At the PET-OMat-S (machine-learned potential) level, CaCu5-type LaCo5 (biaxial ε∥ = +2.4%, (11-20) plane) shows an energy relative to the unstrained structure of 2.993 meV atom⁻¹ and a mean biaxial stress (tension positive) of 1.905 GPa.
According to MACE-MPA-0 (machine-learned potential), Sr3HfTiO7 (space group I4mm, tetragonal) has a V/N of 14 Å^3/atom.
At the LDA level, wurtzite BP (biaxially strained by +1% in the (0001) plane, cell otherwise fixed) shows a directionally averaged hole effective mass (harmonic mean) of 0.372 m_0, an energy relative to the unstrained structure of 3.372 meV atom⁻¹ and a mean biaxial stress (tension positive) of 4.680 GPa.
At the GFN1-xTB (tight binding) level, Ti3NbO8 (space group P2/m) (+3% biaxial strain in the (100) plane, other dimensions held) shows an electronic DOS in a window of about ±0.4 eV centered on the Fermi energy of 0.317 states/eV per atom, an energy relative to the unstrained structure of 15.19 meV atom⁻¹ and a mean biaxial stress (tension positive) of 8.082 GPa.
According to PBEsol, ZrTa2Nb3N6 (space group Cm, monoclinic) has an electronic DOS in a window of about ±0.4 eV centered on the Fermi energy of 0.274 states/eV per atom.
According to MS2, KPdIn (space group F-43m, cubic) (at p = 3 GPa) has a calculated bandgap energy of 0.0 eV.
According to PBEsol, Mg3Cd2O5 (space group Immm) (+3% biaxial strain in the (001) plane, other dimensions held) has an average electron effective mass of 0.23 m_0.
At the CHGNet 0.3.0 (machine-learned potential) level, CaSrO4 (space group I422) (-1.5% uniaxial strain along [001]) shows a V/N of 13 Å^3/atom.